Simulation summary

At the DFT (r2SCAN) level, an O atom (bonded to 3 Ga at 1.86 to 1.88 Å) in amorphous indium-gallium oxide (1:5 In:Ga) (defect-free, quenched sample 8) (remark: such values missed their lab check; a learned potential made the glass) shows an oxygen-17 quadrupolar coupling C_Q of 5.29 MHz and a quadrupolar asymmetry parameter ηQ of 0.70.